Calculations on Ca₂VO₃ [No. 71] (-1.6% strain applied along the [010] axis) with DFT-HSE06 yield a lattice parameter a of 3.276 angstrom, a length of lattice vector b of 4.561 angstrom, a lattice parameter c of 9.798 angstrom, a density of 4.063 g/cm^3, a mean nearest-neighbor separation of 2.253 angstrom and a min. O–1NN distance of 2.225 angstrom.